Simulation summary

ωB97M-V//ωB97X-D3(BJ) run on gas-phase dissociative electron attachment e⁻ + AsH2(hmds) → AsH(hmds) + H⁻, hmds: bis(trimethylsilyl)amido (remark: not checked against measurements) finished: thermodynamic threshold (T = 0 K) = 2.07 eV
r2SCAN+rVV10//rev-vdW-DF2 run on the reaction Si2H6* → 2 SiH3* on Si-terminated NbSi2(10-12) precovered with 5.2 I per nm², 1.53 nm² cell (remark: the same calculation in rev-vdW-DF2 missed its lab check on clean surfaces' barriers; the layer rearranges into a higher form than its reference, and a lower one may exist; any barrier to entering the layer is left out; no saddle, and the path may rise further) finished: apparent barrier along the proposed path, referenced to the gas-phase reactant = 1.31 eV
r2SCAN ΔSCF on r2SCAN+rVV10 geometries run on clean monoclinic ZrO2(001) surface, S atom (in C2H5S; bonded to C, and to 2 Zr of the surface) of reacted EtSH (split into C2H5S (on Zr) and H (on O)), adsorbed at a surface density of 0.93 × 10¹⁴ per cm² (remark: its lab check passed, but had no case like this; the surface is metastable, as it has a lower form; other products may be lower) finished: BE(S 2p3/2) relative to E_vac of the surface prior to adsorption (single-line experimental calibration) = 167.10 eV
rev-vdW-DF2//r2SCAN+rVV10 run on (2×1)-reconstructed Si(100) carrying one F on every dimer atom, etch step (*Si)2SiF2 + Cl(g) → (*Si)SiClF2 + *Si• (Cl• breaking the Si-Si back bond; once the site has reacted with 1 F2), 1.18 nm² supercell (remark: not checked against measurements; the path was followed in a higher electronic state; without the halogen atom's spin-orbit coupling) finished: reaction energy from the separated reactants to the product = -2.04 eV
HSE06 on r2SCAN geometries run on gallium zinc oxide (amorphous, 2 Ga per 1 Zn), O atom (bonded to 2 Ga and 1 Zn; 2.77 Å from the defect) (the higher in coupling of 2 such) at interstitial H (charge -1; as H on metal; nearest metals Ga at 1.6 Å, Ga at 2.7 Å, Zn at 3.0 Å, Zn at 3.0 Å and Ga at 3.1 Å) (remark: such values missed their lab check; a learned potential made the glass; usually not the lowest form at this charge) finished: ¹⁷O C_Q = 5.87 MHz
HISS run on C (Fd-3m), substitutional Pd atom, total magnetization (μB): 2 for q = 0, 3 for q = -1 (remark: the spin is unsure; such values missed their lab check) finished: vertical optical emission energy, conduction band to defect, charge 0 before capture = 2.01 eV, vertical excitation energy from the defect level to the CBM, initial charge state -1 = 2.46 eV, Eem for hole capture at q = -1 (vertical, if radiative) = 3.56 eV, E_opt (vertical), hole photoionization to the valence band from charge 0 = 4.01 eV
PBE0-D3(BJ) on r2SCAN+rVV10 geometries run on vitreous GeSe, reaction Ge-Se + CH3OH → Ge-OCH3 + H-Se of one molecule with one Ge-Se bond, for a representative 2.42 Å Ge–Se bond, attacked Ge coordinated by 3 Se and 1 Ge, leaving Se by 2 Ge, Ge–Se–Ge angle 93° (remark: the same calculation in r2SCAN+rVV10 missed its lab check on reaction energies; a learned potential made the glass; other bonds change too) finished: ΔE_rxn (vs. free molecule + empty glass, negative = favourable) = 1.59 eV
HSE06 on r2SCAN geometries run on indium gallium oxide (amorphous, 1 In per 2 Ga), In atom (neighbours O at 2.03, 2.19, 2.32, 2.34 and 2.37 Å; nearest metal Ga at 3.19 Å; 1.83 Å from the defect) at an O vacancy (charge +1; the missing O was bonded to 1 In and 2 Ga; nearest metals Ga at 1.6 Å, In at 1.8 Å, Ga at 2.6 Å, Ga at 3.3 Å and In at 3.4 Å) (remark: not checked against measurements; a learned potential made the glass; this method's Ga and In couplings were 30 to 70% too small in two measured radicals; the isotropic part lacks core polarization; this form is never the stable one in HSE06) finished: ¹¹⁵In hyperfine tensor average (Axx + Ayy + Azz)/3 = 1220 MHz, weakest principal hyperfine coupling to the indium-115 nucleus = 1160 MHz, ¹¹⁵In hyperfine coupling tensor principal component (intermediate in magnitude) = 1165 MHz, ¹¹⁵In hyperfine coupling tensor principal component (largest in magnitude) = 1335 MHz
harmonic transition-state theory on rev-vdW-DF2 run on reaction Ir(EtCp)(CO)2* → Ir(EtCp)(CO)* + CO* on Ir(111) precovered with 5.6 CO per nm², supercell area of 1.61 nm² (remark: this method missed its lab check on clean surfaces' barriers; may be too fast, as any rise to the separated fragments isn't counted) finished: log₁₀ of the forward rate constant kf (s⁻¹) at 200 °C = 12.4, log₁₀ of the forward rate constant kf (s⁻¹) at 300 °C = 12.4, log₁₀ of the forward rate constant kf (s⁻¹) at 400 °C = 12.4
r2SCAN run on SiTi (Pnma), cleavage along the (001) plane, FeB-type structure, b < c < a setting, cleaved across a 1.28 Å interplanar gap, Ti-terminated on both faces finished: rigid decohesion energy at an opening of 1.05 Å = 2.730 J/m², rigid decohesion energy at an opening of 1.4 Å = 3.351 J/m², rigid decohesion energy at an opening of 1.9 Å = 3.863 J/m², rigid decohesion energy at an opening of 2.6 Å = 4.193 J/m², rigid decohesion energy at an opening of 3.6 Å = 4.357 J/m², decohesion energy for complete rigid separation = 4.402 J/m²
PW6B95-D3(BJ)//ωB97X-D3(BJ) run on gas-phase formation of Ti(NH2)4 and HF from Ti(NH2)3F and NH3 by protonolysis (remark: the same calculation in ωB97M-V missed its lab check on transition metals' reaction enthalpies) finished: ΔrH(298 K) = 119.1 kJ/mol
rev-vdW-DF2 run on CuCl adsorbed on Al/Cu-terminated θ-CuAl2 (101) slab finished: shortest Cu–Al bond length between adsorbate and surface = 2.42 Å, shortest Cu(adsorbate)–Cu(surface) bond length = 2.51 Å, shortest Cl–Al bond length between adsorbate and surface = 2.28 Å, internal Cu-Cl bond length of the adsorbate = 2.37 Å
r2SCAN run on amorphous phase of In-Ga-Zn-O with 2:3:1 cation stoichiometry, O atom (bonded to 2 Ga and 1 Zn; 3.77 Å from the defect) at interstitial H (charge -1; as H on metal; nearest metals Ga at 1.6 Å, Ga at 2.3 Å, Ga at 2.5 Å, Ga at 2.7 Å and Ga at 3.0 Å) (remark: such values missed their lab check; a learned potential made the glass; usually not the lowest form at this charge) finished: ¹⁷O C_Q = 6.01 MHz, quadrupolar asymmetry = 0.75
PBEsol on r2SCAN geometries run on NiSi (Pnma), cadmium impurity atoms dissolved, element-rich limits at μi = μi(pure element) or where a vacancy formation energy reaches zero, other compounds neglected (remark: not checked against measurements) finished: activation energy for interstitial diffusion at equilibrium under Ni-rich conditions, referenced to the most stable site = 5.12 eV, activation energy for interstitial diffusion at equilibrium under Si-rich conditions, referenced to the most stable site = 3.94 eV
ωB97M-V//ωB97X-D3(BJ) run on reactant complex of the gas-phase abstraction Ni(Me-amd)2 + CH3 → Ni(CH3NC(CH3)NCH2)(Me-amd) + CH4, doublet; Me-amd: N,N'-dimethylacetamidinate (remark: not checked against measurements) finished: H − H(separated reactants) at 298 K = -28.5 kJ/mol
ωB97M-V/SMD//B3LYP-D4 run on fourth transition state in the aqueous cleavage of the Si-N bond of Si(NH2)2(OH)-NH2 (a cluster model of silicon nitride) by F⁻, 3 further explicit waters, etchant at 1 mol/L, associative path; at this point: Si-N breaks finished: Si-N WBO (bond to leaving group) = 0.20, IAO atomic charge at the Si centre = 1.80 e, leaving N atom charge (IAO) = -0.81 e